Calculations on a PdPtSe2Te2(010) slab (P2_1/c, No. 14) (16.3 Å thick) with TASK yield a theoretical bandgap of 0.0 eV.

With r2SCAN+SOC, we obtain for Ag_Mg (13-fold site) in Hf2Mg2Pt3 (R3m, No. 160) (on 1 of 8 sublattice sites) (remark: doubtful: it includes the strain energy of another functional's geometry) an energy of substitution of 1.3 eV.

Calculations on Cr_Te (site 5 of 5) in Ga7Te10 (R32, No. 155) (on 1 of 20 sublattice sites) with hybrid DFT (HSE06) yield a lattice parameter a of 14.38 angstrom, a c lattice constant of 17.81 angstrom, an avg. dopant–NN distance (3 neighbors) of 2.805 angstrom and a volume change per atom of -4.459 %.

With r2SCAN+D3(BJ)-ATM, we obtain for a BaCaSi(010) slab (Pnma, No. 62) (10.0 Å thick) an ionization potential of 2.7 eV.

Calculations on Sb_Bi (next to 6 Hf) in Bi2Hf3P2Zr (P3m1, No. 156) (12.5% Sb doping) with MGGAC yield a density of states within about 0.4 eV of the Fermi energy of 0.283 states/eV per atom.

With MACE-MPA-0 (machine-learned potential), we obtain for an O6SnTa2(010) slab (C2/m, No. 12) (7.7 Å thick) a surface formation energy of 0.5 J/m^2.

Calculations on neutral v_Au (site 3 of 3) in Au4Ge3Sr2Zn (P-4m2, No. 115) (30-atom cell, chemical potentials of the pure elements) with PET-OMat-S (machine-learned potential) yield a defect formation energy of 1.3 eV.

Calculations on a MgMo2Si2(100) slab (P4/mbm, No. 127) (13.2 Å thick) with r2SCAN+SOC yield an electron work function of 4.3 eV.